First-principles data

HfTa2C3, (001) thin film, film thickness ~10 Å, {110}-oriented with respect to the parent cubic axes, Al in place of the outermost Ta by PBE → avg. NN distance rNN 2.169 Å, thickness between the outermost atoms 8.005 Å, substituent–host nearest-neighbor distance in the film 2.104 Å